Computed values

DFT (PBEsol) run on Sc3Cu2Zn in P4/mmm (remark: without LO-TO splitting) finished: highest phonon wavenumber at q = 0 (without LO–TO splitting) = 237 1/cm
vdW-DF2 run on stannite Ag2ZnSiS4 finished: incompressibility = 51 GPa